formula & space group & system & method & result \\
\hline
Sr$_4$Ir$_6$O$_{19}$ & No. 197 & 193Ir Mössbauer spectrum & r²SCAN & QS(Ir) -3.09 mm/s; V$_{zz}$ at the Ir nucleus -20.0 ×10²¹ V/m²; η of the EFG at Ir 0.05 \\
Cu3VTe3S & R3m & interstitial H & HSE06 & (0/1−) defect level above the top of the valence band 0.85 eV; (0/1−) defect level below the bottom of the conduction band 0.20 eV \\